DFT results

Task: estimate the HSE06 result for TaTi [P21/m, #11].
Answer: DOS within ~0.2 eV of E_F 0.913 states/eV per atom and mean Fermi velocity ⟨v_F⟩ 3.361 10⁵ m/s

Q: What does TM give for ZrAuSn2 [P4/mmm] (on the lattice of ZrAuGe2)?
A: The DOS within ~0.2 eV of E_F is 0.478 states/eV per atom.